Simulation summary

| formula | case | method | remark | lg θ_eq for molecular adsorption at 250 °C, with no reactions considered |
|---|---|---|---|---|
| SiOCH, modeled as methylated amorphous SiO2 with 2.8 Si-CH3 and 1.4 OH per nm² | trimethylaluminium adsorbed, 1.45 nm² cell, gas at 10 Pa | transition-state theory on rev-vdW-DF2//r²SCAN+rVV10 | not checked against measurements; one patch of a glass that a learned potential made; the slab may have a lower form | -6.3 |